Nb3MnGa2C2 in P3m1 was studied in r2SCAN, where its nearest-neighbour Mn–C distance equals 2.08 Å, its nearest-neighbour Nb–C distance equals 2.16 Å, its nearest-neighbour Mn–Ga distance equals 2.68 Å and its nearest-neighbour Nb–Ga distance equals 2.81 Å.
C6H7N2NaO6 in P-1 was studied in r2SCAN+rVV10, where its nearest-neighbour O–H distance equals 0.97 Å, its nearest-neighbour C–H distance equals 1.08 Å, its nearest-neighbour C–O distance equals 1.22 Å, its nearest-neighbour C–N distance equals 1.33 Å and its nearest-neighbour Na–O distance equals 2.30 Å.
Within r2SCAN, Cs2SnH4F10 in P21/c is found to have a nearest-neighbour H–F distance of 0.96 Å, a nearest-neighbour Sn–F distance of 1.95 Å and a nearest-neighbour Cs–F distance of 3.07 Å.
Within r2SCAN, Sc3Rh5Pd2P2 in I4/mmm is found to have a nearest-neighbour Rh–P distance of 2.30 Å, a nearest-neighbour Pd–P distance of 2.33 Å, a nearest-neighbour Sc–Rh distance of 2.73 Å and a nearest-neighbour Sc–Pd distance of 2.76 Å.
Cs2RbNpF8 in I-4m2 was studied in r2SCAN+U, where its nearest-neighbour Np–F distance equals 2.19 Å, its nearest-neighbour Rb–F distance equals 2.92 Å and its nearest-neighbour Cs–F distance equals 2.95 Å.
Sc2Rh4Ir2B in I4/mmm was studied in r2SCAN, where its nearest-neighbour Ir–B distance equals 2.06 Å, its nearest-neighbour Rh–B distance equals 2.07 Å and its nearest-neighbour Sc–Rh distance equals 2.82 Å.
Within r2SCAN+U+rVV10, K2VBr5 in C2 is found to have a nearest-neighbour V–Br distance of 2.40 Å and a nearest-neighbour K–Br distance of 3.22 Å.
Within r2SCAN+rVV10, K2Sc2PaS6 in C2/m is found to have a nearest-neighbour Sc–S distance of 2.61 Å, a nearest-neighbour Pa–S distance of 2.72 Å and a nearest-neighbour K–S distance of 3.13 Å.